DFT results

Task: estimate the r2SCAN+rVV10 result for the reaction O-InMe2* + O3 → O-InMe(OOOMe)* (oxidant's insertion; following O-H* + InMe3 → O-InMe2* + CH4; the grafted In is bonded to one O and one OH of the surface) on α-cristobalite SiO2(101) surface with a single-silanol density of 4.9 nm⁻² (1.63 nm² cell).
Answer: zero-point correction to the transition-state energy (relative to the separated reactants) -0.03 eV and zero-point correction to the reaction energy (from the separated reactants to the product) 0.16 eV